DFT results

With r2SCAN+rVV10 with HSE06 band edges, we obtain for R3c ZnSnO3(11-20) on F-43m GaN(110) a valence band offset Ev(ZnSnO₃) − Ev(GaN) of -1.03 eV and a conduction band offset Ec(ZnSnO₃) − Ec(GaN) of -0.885 eV. With DFT-r2SCAN, we obtain for Zn2SnS4 in I-4 a bulk modulus B of 44 GPa. Calculations on a Ca/BAs (001) Schottky contact with r2SCAN with HSE06 band edges (remark: this method failed a lab check: a barrier's change between two contacts on one III–V crystal; this method failed a lab check: a barrier's change between two nitrides or other such compounds on Si or Ge) yield an electron injection barrier of 1.17 eV and a hole injection barrier of 0.587 eV. Calculations on Fm-3m Rb2Se(111) on P4/mmm Ca3BN3(110) with r2SCAN+rVV10 with HSE06 band edges yield a valence band offset Ev(Rb₂Se) − Ev(Ca₃BN₃) of -1.99 eV and a conduction band offset Ec(Rb₂Se) − Ec(Ca₃BN₃) of -0.649 eV. With r2SCAN+rVV10 with HSE06 band edges, we obtain for R-3c Ga2O3(01-12) on P63mc GaN(11-20) a valence band offset Ev(Ga₂O₃) − Ev(GaN) of -1.66 eV and a conduction band offset Ec(Ga₂O₃) − Ec(GaN) of -0.222 eV. In experiments on the interface of GaN with Ga2O3, the valence band offset is 1 eV (GaN's edge is the higher, electron-beam evaporated Ga2O3, XPS) and the conduction band offset is 0.1 eV (Ga2O3's edge is the higher, polycrystalline Ga2O3, by oxidation, XPS Kraut method). With r2SCAN+rVV10, we obtain for I4/mmm TaNi2(110) on Fm-3m ScS(100) an interfacial work of separation of 2.35 J m⁻², a minimum distance across the interface d_min of 2.38 Å and a contact potential difference Φ(TaNi₂) − Φ(ScS) of 2.12 eV. Calculations on I4/mmm Cs2HgO2(110) on I-42d CuGaS2(101) with r2SCAN+rVV10 with HSE06 band edges yield a valence band offset Ev(Cs₂HgO₂) − Ev(CuGaS₂) of -1.18 eV and a conduction band offset Ec(Cs₂HgO₂) − Ec(CuGaS₂) of 0.0399 eV. Calculations on a film of Ti₅Si₄ (101) on PtSn₂ (110) with r2SCAN+rVV10 yield an interfacial work of separation of 2.30 J m⁻², a minimum distance across the interface d_min of 2.33 Å and a contact potential difference Φ(Ti₅Si₄) − Φ(PtSn₂) of -0.112 eV.